Simulation summary

The band of the C-C stretch of CH bonded to two C and Hf (one mode per cell) at the reacting site before the step O-H* + (O)2Hf(C5H5)(NMe2)* → (O)3Hf(C5H5)* + HNMe2 (earlier: HfCp(NMe2)3 binds at O-H and loses NMe2 as HNMe2, then the grafted group loses NMe2 as HNMe2 to another O-H) on amorphous SiO2 with 4.1 OH/nm² (1.5 nm² per periodic cell) was studied in GGA-PBEsol (remark: one small patch, and a learned potential made the glass), where its mean length of the stretching bonds equals 1.419 Å.